DFT results

r²SCAN+rVV10 run on Sc₃MgAu₄ in R-3m, (11-20) surface plane finished: vacuum work function = 3.9 eV